Computed values

At the rev-vdW-DF2 level, O-precovered Ir(111) (5.8 O per nm²) with adsorbed CCF3 (1.03 nm² cell) shows a shortest bond from adsorbate C to surface Ir of 2.01 Å, a C-C bond length within the adsorbate of 1.51 Å and a C-F bond length within the adsorbate of 1.35 Å.